Calculations on a (101)-oriented Ni4IrSc5 surface [#123] (9.2 Å thick layer) with vdW-DF3-opt2 yield a density of states within about 0.2 eV of the Fermi level of 0.709 states/eV per atom.
Calculations on the (100) surface of HfTi2Al2 [P4/mbm] (7.4 Å film) with DFT-HSE06 yield a density of states within about 0.2 eV of the Fermi level of 0.648 states/eV per atom.